DFT results

[r2SCAN meta-GGA] CaPd₂Zn₉ (No. 141): volume-specific absorption cross-section σ_abs/V of a small sphere in H₂O (400–700 nm) = 18 μm²/μm³, volume-specific absorption cross-section σ_abs/V of a small sphere in H₂O (700–1350 nm) = 3.1 μm²/μm³
[r2SCAN meta-GGA] Mg₈Au₆Al (No. 148): elastic stiffness constant C15 = 4.2 GPa